amorphous In-Ga oxide (In:Ga = 3:1), O atom (bonded to 2 In and 1 Ga; to 3 In and 1 Ga without the defect; 3.39 Å from the defect) at interstitial H (charge +1; as a hydroxyl; nearest metals Ga at 2.4 Å, In at 2.6 Å, In at 2.7 Å, In at 2.8 Å and In at 3.1 Å)
functional: HSE06 on r²SCAN geometries
remark: such values missed their lab check; a learned potential made the glass
NQCC C_Q for ¹⁷O: 3.18 MHz

amorphous ternary oxide containing gallium and zinc in a mole ratio of 5 to 1, O atom (neighbours Ga at 1.77 Å (which has 4 O), Ga at 1.78 Å (4 O); 2.84 Å from the defect) at an O vacancy (charge +2; the missing O was bonded to 3 Ga; nearest metals Ga at 2.2 Å, Ga at 2.4 Å, Ga at 2.5 Å, Ga at 2.5 Å and Ga at 2.8 Å)
functional: LAK on r²SCAN geometries
remark: such values missed their lab check; a learned potential made the glass; includes a lasting rearrangement of the glass; the sign means little, as η is near 1
NQCC C_Q for ¹⁷O: 4.29 MHz
quadrupolar asymmetry: 0.95

amorphous In-Ga-Zn oxide (In:Ga:Zn = 2:3:1), O atom (neighbours Ga at 1.89 Å (which has 4 O), Ga at 1.93 Å (5 O), In at 2.23 Å (6 O), In at 2.51 Å (5 O); 3.37 Å from the defect) at an O vacancy holding one H (charge +1; as H on metal; the missing O was bonded to 1 In, 1 Ga and 2 Zn; nearest metals Zn at 1.9 Å, Zn at 2.0 Å, Ga at 2.1 Å, In at 2.4 Å and In at 3.3 Å)
functional: r2SCAN
remark: such values missed their lab check; a learned potential made the glass; the sign means little, as η is near 1
NQCC C_Q for ¹⁷O: -2.24 MHz
quadrupolar asymmetry: 0.90

amorphous In-Ga-Zn-O (In:Ga:Zn = 5:1:6), O atom (bonded to 3 In and 1 Zn; 3.75 Å from the defect) at interstitial H (charge +1; as a hydroxyl; nearest metals In at 2.6 Å, In at 2.7 Å, In at 2.7 Å, Zn at 2.9 Å and Ga at 2.9 Å)
functional: r2SCAN
remark: such values missed their lab check; a learned potential made the glass; includes a lasting rearrangement of the glass
NQCC C_Q for ¹⁷O: 2.96 MHz
quadrupolar asymmetry: 0.63

amorphous ternary oxide containing gallium and zinc in a mole ratio of 1 to 1, O atom (bonded to 1 Ga and 3 Zn; to 1 Ga and 2 Zn without the defect; 3.10 Å from the defect) at interstitial H (charge -1; as H on metal; nearest metals Zn at 1.6 Å, Zn at 1.7 Å, Ga at 2.8 Å, Ga at 3.3 Å and Zn at 3.4 Å)
functional: HSE06 on r²SCAN geometries
remark: such values missed their lab check; a learned potential made the glass; usually not the lowest form at this charge; includes a lasting rearrangement of the glass; the sign means little, as η is near 1
NQCC C_Q for ¹⁷O: -2.50 MHz

amorphous ternary oxide containing gallium and zinc in a mole ratio of 1 to 2, O atom (bonded to 1 Ga and 2 Zn; 3.09 Å from the defect) at an O vacancy (charge 0; the missing O was bonded to 1 Ga and 3 Zn; nearest metals Ga at 1.4 Å, Zn at 1.6 Å, Zn at 2.2 Å, Zn at 2.3 Å and Zn at 3.2 Å)
functional: HSE06 on r²SCAN geometries
remark: such values missed their lab check; a learned potential made the glass
NQCC C_Q for ¹⁷O: 5.11 MHz

amorphous In-Ga-Zn-O (In:Ga:Zn = 1:2:1), O atom (bonded to 1 In, 2 Ga and 1 Zn; 2.96 Å from the defect) at an O vacancy with one H 3.3 Å away (charge -1; as H on metal; the missing O was bonded to 2 Ga and 1 Zn; the metals nearest to the vacant site are In at 1.5 Å, Ga at 1.8 Å, Zn at 2.1 Å, In at 3.2 Å and Ga at 3.3 Å)
functional: HSE06 on r²SCAN geometries
remark: such values missed their lab check; a learned potential made the glass; metals trap two of the electrons, and in HSE06 such forms are almost never as stable as charge +1
NQCC C_Q for ¹⁷O: 1.62 MHz

amorphous In-Ga-Zn-O (In:Ga:Zn = 1:4:1), O atom (bonded to 2 In and 1 Ga; 3.32 Å from the defect) at interstitial H (charge -1; as H on metal; nearest metals In at 1.9 Å, In at 2.1 Å, Ga at 2.8 Å, In at 3.0 Å and Ga at 3.0 Å)
functional: LAK on r²SCAN geometries
remark: such values missed their lab check; a learned potential made the glass; usually not the lowest form at this charge
NQCC C_Q for ¹⁷O: 5.40 MHz